DFT results

formula & space group & system & method & remark & net reaction energy per atom removed [eV] \\
\hline
amorphous HfO2 film surface carrying 6.7 fluorine atoms per nm² & - & reaction Hf* + 4 F* + Ga(NMe2)3(g) → Hf vacancy + HfF3(NMe2)(g) + GaF(NMe2)2(g) at a top Hf atom (originally bonded to 5 F and 1 O), 1.19 nm² surface cell & rev-vdW-DF2//r2SCAN+rVV10 & r2SCAN+rVV10 missed its lab check on which materials etch; one patch of a glass that a learned potential made; the surface is metastable, as it has a lower form & 3.77 \\
fluorinated α-Al2O3(0001), θ(F) = 15.3 nm⁻² & - & reaction Al* + 3 F* + 2 HCOOH(g) → Al vacancy + AlF(HCOO)2(g) + 2 HF(g) at a top Al atom (originally bonded to 3 O and 3 F), 1.37 nm² surface cell & HSE06-D3(BJ)//r2SCAN+rVV10 & r2SCAN+rVV10 missed its lab check on which materials etch & 4.39 \\
bulk ZnF2 & P42/mnm & etch reaction ZnF2(s) + Hhfac(g) → ZnF(hfac)(g) + HF(g) & r2SCAN+rVV10 & - & 2.33 \\
F-covered monoclinic ZrO2(-111), 18.0 F atoms/nm² & - & reaction Zr* + 4 F* + 3 Si(CH3)3(OCH3)(g) → Zr vacancy + ZrF(OCH3)3(g) + 3 SiF(CH3)3(g) at a top Zr atom (originally bonded to already come out onto the surface, 6.4 Å from its site, and has 6 F), on a reconstructed surface, cell area 1.33 nm² & RPBE//r2SCAN+rVV10 & r2SCAN+rVV10 missed its lab check on which materials etch; the surface has many rebuilt forms, and lower ones may exist; the surface is metastable, as it has a lower form & 0.55 \\
AlF3/α-AlF3(01-12) with one AlF3 unit added & - & reaction Al* + 3 F* + 2 NMe3(g) → AlF3(NMe3)2(g) at the added Al atom (originally bonded to 5 F), 1.92 nm² surface cell & r2SCAN+rVV10 & not checked against measurements & 0.30 \\
HfF4(100) surface & - & reaction Hf* + 4 F* + 2 H(Me2amd)(g) → Hf vacancy + HfF2(Me2amd)2(g) + 2 HF(g) (Me2amd = N,N'-dimethylacetamidinate) at a top Hf atom (originally bonded to 6 F), 1.52 nm² surface cell & r2SCAN+rVV10 & this method missed its lab check on which materials etch & 4.29 \\
LaF3(0001) surface & - & reaction La* + 3 F* + CH3SH(g) → La vacancy + LaF2(SCH3)(g) + HF(g) at a top La atom (originally bonded to 9 F), 1.33 nm² surface cell & RPBE//r2SCAN+rVV10 & r2SCAN+rVV10 missed its lab check on which materials etch & 4.06 \\
crystalline NiCl2 & R-3m & etch reaction NiCl2(s) + CH3SH(g) → NiCl(SCH3)(g) + HCl(g) & r2SCAN+rVV10 & - & 2.92 \\
crystalline MgCl2 & R-3m & etch reaction MgCl2(s) + en(g) → MgCl2(en)(g) (en = ethylenediamine) & ωB97M-V//r2SCAN+rVV10 & only r2SCAN+rVV10 has a lab check's verdict & 0.44 \\
crystalline ZrF4 & C2/c & etch reaction ZrF4(s) + NH3(g) → ZrF4(NH3)(g) & r2SCAN+rVV10 & - & 1.53 \\
adsorbate-free In2O3(111) (bixbyite) & - & reaction In* + 3 HCl(g) + en(g) → In vacancy holding 3 H + InCl3(en)(g) (en = ethylenediamine) at a top In atom (originally bonded to 5 O), 1.78 nm² surface cell & rev-vdW-DF2//r2SCAN+rVV10 & not checked against measurements; the last uptake includes an O atom's return to its site & -2.95 \\
ScF3(100) at its fivefold site & - & reaction Sc* + 3 F* + 3 HBr(g) → Sc vacancy + ScBr3(g) + 3 HF(g) at a top Sc atom (originally bonded to 5 F), 1.62 nm² surface cell & rev-vdW-DF2//r2SCAN+rVV10 & r2SCAN+rVV10 missed its lab check on which materials etch; the vacancy's form may be peculiar to r2SCAN+rVV10 & 5.51 \\